First-principles data

Ti5Mo [P-1], (001) surface, 13.2 Å film by MACE-MPA-0 (machine-learned potential) -> surface energy γ 1.71 J/m²